Computed values

- MgInAlO4 in R3m: r2SCAN (remark: without LO-TO splitting) highest optical phonon frequency at Γ 724 cm^-1